BaLaSe2F (No. 129) by r²SCAN+rVV10 -> Pugh's ratio B/G 4.14, P-wave velocity V_P 3.53 km s⁻¹, transverse speed of sound 1.51 km s⁻¹, average acoustic velocity 1.71 km s⁻¹, Debye characteristic temperature 167 K, minimum lattice thermal conductivity κ_min 0.39 W/m·K
Hf2TaGe6 (No. 21) by DFT-r2SCAN -> ε_2^inter(3 eV) 22, ε_2^inter(5 eV) 15